Calculated properties

K2Sn2Se3 [P213] by r²SCAN, Reuss's bound at 300 K -> Reuss bulk modulus KR at 300 K (r2SCAN) 17.0 GPa
HfTa2C2 [R-3m] by r²SCAN -> enthalpy of formation -0.86 eV/atom
monoclinic GeAs [C2/m] by r²SCAN+rVV10 -> calculated density 5.19 g cm⁻³, formation energy with respect to competing phases -12 meV per atom, E_coh 3.62 eV/atom [expt.: density 5.37 g/cm³ (SiAs type, directly measured density)]
ordered PtGe0.5Si0.5 [Pmn21] by r²SCAN -> net magnetic moment μ 0.00 μB per atom
Si2O3Se [Ima2] by r²SCAN -> calculated band gap 4.52 eV
Ca38Mn7Bi15N15 [P4/mmm] by r²SCAN+rVV10 -> enthalpy of formation -1.12 eV/atom
ZrV2S5 [P-1] by r²SCAN+rVV10 -> enthalpy of formation -1.43 eV/atom
LaPtPO [P63/mmc] by r²SCAN+rVV10 -> net magnetic moment μ 0.00 μB per atom